Computed values

* gas-phase dissociative ionization e⁻ + NEt → C2H5⁺ + N + 2 e⁻, parent molecule: ethylnitrene: PBE0-D3(BJ)//ωB97X-D3(BJ) (remark: not checked against measurements) thermochemical onset at 0 K 11.42 eV
* a-InGaZnO (In:Ga:Zn = 2:1:1), O atom (bonded to 2 Ga and 1 Zn at 1.83 to 1.93 Å), defect-free, quenched sample 6: r2SCAN with semicore states (remark: such values missed their lab check; a learned potential made the glass) electric quadrupole coupling constant C_Q of the O-17 nucleus 6.54 MHz